Compound, System, Method, Bader charge of the reacting In atom at the transition state [e], Bader charge of the reacting P atom at the transition state [e], Bader charge of the reacting Ga atom at the transition state [e], Bader charge of the reacting C atom at the transition state [e]
(2×2) reconstruction of clean InP(111)A, "reaction Ga(C2H5)3(g) → Ga(C2H5)2* + C2H5* (dissociative adsorption; Ga(C2H5)2 goes to the P atom and C2H5 to the In atom) at two bonded surface atoms (bare In and bare P), 1.80 nm² supercell", r2SCAN+rVV10, 0.96, -0.96, 1.21, -0.41